reactant complex of the gas-phase silylation Mo(N(CH3)2)4 + SiH2Cl2 → Mo(N(CH3)2)3(SiHCl2) + HN(CH3)2, in the singlet electronic state by ωB97X-D3(BJ) => S_rel (298 K, 1 bar, separated reactants as zero) -203.4 J/(mol K), r_Mo–Cl (extra reactant–reactant bond) 2.70 Å, Mayer bond order of the additional Mo–Cl bond between the two reactants 0.39, r_N–Si (extra reactant–reactant bond) 1.97 Å, Mayer bond order of the additional N–Si bond between the two reactants 0.62, q_Hirshfeld (first reactant fragment) 0.22 e
aqueous reaction of water with the In2O3 model cluster InF2(H2O)-OIn(OH)2(H2O) that breaks the In–O bond, neat H₂O, hydrolytic route, 3 added explicit H₂O by ωB97M-V/C-PCM//B3LYP-D4 (remark: this method missed its lab check; the change with temperature is unreliable; the metal has fewer neighbors than in many solids, so may react far more easily than its film; the metal may hold too few waters; ωB97M-V's barriers on metals are below measured ones; forms with a further bridge, which can be much lower, were left out) => log10 of the Eyring rate constant per bond (s⁻¹) in pure water at 80 °C 5.7, log10 of the Eyring rate constant per bond (s⁻¹) in pure water at 160 °C 6.9
rutile tin dioxide, nitrogen atom occupying an oxygen lattice site neighboring an indium atom occupying a tin lattice site, charge +3, C1 symmetry, local vibrational mode: the 2nd highest of 2 found about its light atoms, an asymmetric O-N-O stretch by RPBE at r2SCAN's lattice (remark: its lab check passed, but had no case like this) => mode frequency (harmonic) 839 1/cm
CH3I adsorbed on Al-terminated D023-ZrAl3(110) by detailed balance with unit sticking on r2SCAN+rVV10//rev-vdW-DF2 (remark: the same calculation in rev-vdW-DF2 missed its lab check on binding energies) => log₁₀ of the desorption rate coefficient in s⁻¹ at 200 °C 9.9, log₁₀ of the desorption rate coefficient in s⁻¹ at 300 °C 10.7, log₁₀ of the desorption rate coefficient in s⁻¹ at 400 °C 11.2
amorphous indium gallium oxide with an atomic In:Ga ratio of 3:1, O atom (bonded to 1 In and 3 Ga; to 1 In and 2 Ga without the defect; 3.49 Å from the defect) at an O vacancy (charge +2; the missing O was bonded to 2 In and 2 Ga; nearest metals Ga at 2.3 Å, In at 2.3 Å, Ga at 2.4 Å, In at 2.6 Å and Ga at 3.4 Å) by HSE06 on r2SCAN geometries (remark: such values missed their lab check; a learned potential made the glass; includes a lasting rearrangement of the glass) => ¹⁷O C_Q 3.54 MHz
Ni adatom on Cu(110) by transition-state theory on RPBE with r2SCAN+rVV10's prefactor (remark: the same calculation in r2SCAN+rVV10 missed its lab check on barriers) => k_hop,2 per path, second-easiest direction (T = 25 °C) 1.9e-12 s⁻¹, k_hop,2 per path, second-easiest direction (T = 100 °C) 1.5e-07 s⁻¹, k_hop,2 per path, second-easiest direction (T = 250 °C) 0.056 s⁻¹, k_hop,2 per path, second-easiest direction (T = 400 °C) 69 s⁻¹
galena (lead sulfide) (Fm-3m), interstitial gold atom, atoms exchanged with reservoirs of the pure elements by HSE06 hybrid DFT (remark: a lower state may be missing; not checked against measurements) => defect formation energy with EF halfway between the VBM and CBM 1.55 eV, favored charge state for the Fermi level at the gap center 1 e, formation energy in the +1 charge state with the Fermi level at the valence band maximum 1.15 eV
Ir atom occupying an Hf site in amorphous Hf41Si11N48, site-averaged by r2SCAN meta-GGA (remark: not checked against measurements; a learned potential made the glass; some hops don't start from their lowest state; only 1 site gave a value; sites were chosen for an easy hop of the host's atom) => binding energy to a neighboring Hf vacancy (positive = attractive) -0.42 eV, vacancy-assisted diffusion activation energy measured from the Hf self-diffusion value (difference of migration barriers, less the binding to the vacancy) -0.18 eV